DFT results

GeSc₂Te₄ [I4̄] by DFT-LDA -> calculated lowest direct band-gap energy E_dir 1.007 eV
ScMnAsO [P4/nmm], spins up-up-down-down by DFT (r2SCAN) (remark: doubtful: it includes the strain energy of another functional's geometry) -> E − E(FM start) -172.3 meV per Mn atom
LaSc₃O₆ [R3̄] by DFT (PBEsol) -> average electron effective mass 1.56 m₀
Cd₂SnCuO₄ [Imm2] by DFT (r2SCAN) -> formation energy from the elements -0.94 eV/atom